Simulation summary

Crystal; Symmetry; Case; Method; Remark; Result
amorphous SiO2 surface with an OH density of 4.1 nm⁻²; -; "reaction [CH3O3S]* + Mo(CO)6 → [CH3O3S]Mo(CO)5* + CO at a full inhibitor layer of methanesulfonic acid (bound by MeSO3H + OH* → CH3SO3* + H2O; 3.4 per nm²), less one molecule per cell,, simulation cell cross-section 1.45 nm²"; HSE06-D3(BJ)//r2SCAN+rVV10; "not checked against measurements; one patch of a glass that a learned potential made; the slab has a lower form"; "saddle-point energy relative to the isolated reactants 0.68 eV; activation energy from the adsorbed state 1.64 eV; reaction energy to the adsorbed products, relative to the separated reactants 0.30 eV; E(separated products) − E(separated reactants) 0.50 eV"
HfZrO4; Pc; Sr on Hf's site, an ordered alloy, in its lowest form at each charge; r2SCAN; not checked against measurements; "V_rel (q = -2, EF = VBM) 15.2 Å3; trace of the relaxation volume tensor for q = -2, EF at the CBM 11.0 Å3; dE_f/dε_∥ ((001) biaxial strain, tension positive, charge state -2, EF = E_VBM) -251 meV/%; rate of change of formation energy with axial tensile strain, stress applied along [100] only, charge -2, electron chemical potential at the valence band maximum -31 meV/%"
the reaction CH2NH2* → CHNH2* + H* on Sc/Si-terminated ScSi(010) (axes c < a < b); -; -; optB88-vdW//rev-vdW-DF2; not checked against measurements; reaction energy for separately adsorbed reactants and products 0.69 eV
Ir(CH2CHCH2)3* → Ir(CH2CHCH2)2(CH2CHCH)* + H* on Al/Ir-terminated IrAl(110) with 2.8 preadsorbed CH2CHCH2 per nm²; -; cell cross-section 1.79 nm^2; r2SCAN+rVV10//rev-vdW-DF2; "the same calculation in rev-vdW-DF2 missed its lab check on clean surfaces' barriers; the clean surface was searched harder than the layer; it binds differently on the clean surface"; ΔΔE_TS (covered − clean, each vs. gas phase) 0.21 eV
nonpolar orthorhombic Pbcn polymorph of Hf0.5Zr0.5O2 at an Ti cation fraction of 6.25%; -; -3% biaxial strain relative to the polar phase's (001) plane, lowest-energy orientation for this phase, one Hf15Zr15Ti2O64 SQS cell; r2SCAN+rVV10; -; "volume per cation site 35.64 Å3; mean in-plane stress (tensile positive) -5.8 GPa"
Sc-decorated Σ5 (210)[001] symmetric tilt GB in face-centred cubic Rh; -; substitutional solute on the Rh site, 6.19 atoms nm⁻²; r2SCAN; -; "minimum Sc-Rh distance 2.82 Å; Bader charge of the Sc solute 1.65 e; normal expansion relative to the clean grain boundary 0.28 Å"
the aqueous cleavage of the Si-N bond of Si(NH2)3-NHSi(CH3)3 (a cluster model of SiCN) by water (helped by H3PO4); -; 3 further explicit waters, etchant at 1 mol/L, associative path; ωB97M-V/C-PCM//B3LYP-D4; "this method missed its lab check; the vibrations don't confirm a saddle"; relative Gibbs energy of TS5 (H transfer, 25 °C, separated reactants = 0) 18.0 kJ mol⁻¹
amorphous In-Zn oxide (In:Zn = 1:1); -; "In atom (neighbours O at 2.03, 2.09, 2.12, 2.18 and 2.32 Å; nearest metal Zn at 3.11 Å; 3.28 Å from the defect) at interstitial H (charge 0; as H on metal; nearest metals Zn at 1.7 Å, Zn at 1.8 Å, In at 2.4 Å, Zn at 3.2 Å and In at 3.3 Å)"; LAK on r2SCAN geometries; "a learned potential made the glass; the structure isn't a minimum in HSE06; the isotropic part lacks core polarization; this form is never the stable one in HSE06"; "isotropic hyperfine parameter a for In-115 -51.9 MHz; smallest-magnitude principal value of the ¹¹⁵In hyperfine tensor -50.0 MHz; ¹¹⁵In hyperfine coupling tensor principal component (intermediate in magnitude) -51.3 MHz; ¹¹⁵In hyperfine interaction along the principal axis of strongest coupling -54.5 MHz"
hydroxylated monoclinic ZrO2(-111) facet bearing 4.5 bridging OH groups per square nanometer; -; reaction O-H* + HfCp2Cl2 → O-Hf(C5H5)Cl2* + CpH (HfCp2Cl2 = dichlorobis(cyclopentadienyl)hafnium), simulation cell cross-section 1.33 nm²; HSE06-D3(BJ)//r2SCAN+rVV10; "r2SCAN+rVV10 missed its lab check on barriers; a higher saddle may lie on the way; a lower path may exist; includes a rearrangement of the surface; other bonds change too"; activation energy from the adsorbed state 1.15 eV
formation of the TaCl⁺/F⁻ ion pair in electron collisions with free TaFCl molecules; -; -; B2GP-PLYP-D3(BJ)//ωB97X-D3(BJ); "not checked against measurements; a ground state's spin is unsure"; thermochemical threshold Eth(0 K) 10.73 eV
amorphous In-Ga-Zn oxide (In:Ga:Zn = 10:1:1); -; "In atom (bonded to 6 O; 3.93 Å from the defect) at an O vacancy holding one H (charge +1; as H on metal; the missing O was bonded to 3 In and 1 Zn; nearest metals In at 2.1 Å, In at 2.2 Å, Zn at 2.4 Å, In at 2.8 Å and In at 3.4 Å)"; HSE06 on r2SCAN geometries; "such values missed their lab check, which had only other elements; a learned potential made the glass"; ¹¹⁵In quadrupolar coupling constant C_Q -318 MHz
reaction of WF6 with CH3OH to form W(CH3O)F5 and HF in the gas phase; -; -; PW6B95-D3(BJ)//ωB97X-D3(BJ); the same calculation in ωB97M-V missed its lab check on activation energies; enthalpic barrier at 298 K from infinitely separated reactants along the singlet reaction path 52.5 kJ mol⁻¹
low-density a-InGaZnO4 (ρ = 5.53 g/cm³); -; O atom (bonded to 3 In and 1 Zn at 1.96 to 2.30 Å), pristine structure from quench run 2; LAK on r2SCAN geometries; "such values missed their lab check; a learned potential made the glass"; nuclear quadrupole coupling constant C_Q of ¹⁷O -1.57 MHz
RuCpEt(CO)2 adsorbed on amorphous Al2O3 with 7.2 OH per nm²; -; molecular adsorption, coverage 0.90 nm⁻²; rev-vdW-DF2//r2SCAN+rVV10; "not checked against measurements; one small patch, and a learned potential made the glass; the surface is metastable, as it has a lower form"; binding energy to the surface (negative if bound) -0.88 eV
interstitial hydrogen near the HfO2/Si(001) heterointerface; -; 0.9 Å into the Si from interface 1, the upper (001) face of Si against HfO2, bonded to 1 O at charge +1, bonded to 1 Si at charge -1; HSE06; "one site in one model; one charge is only metastable; its depth differs with its charge; this method missed its lab check; includes rebonding"; "vertical charge transition level above the Si VBM (charge 0 → +1) 0.70 eV; lattice relaxation energy following the vertical 0 → +1 transition 0.92 eV; ΔQ (+1/0) 9.2 amu^½ Å"
gas-phase electron-impact dissociative ionization SiF(OSiH3) + e⁻ → F⁺ + Si(OSiH3) + 2e⁻; -; -; B2GP-PLYP-D3(BJ)//ωB97X-D3(BJ); not checked against measurements; thermochemical threshold Eth(0 K) 23.86 eV